DFT-PBEsol gives ferroelectric NaNO$_{2}$ (+0.5% biaxial strain in the (010) plane) a strain energy per atom of -0.052 meV/atom and an average in-plane normal stress (+ tensile, − compressive) of 0.250 GPa.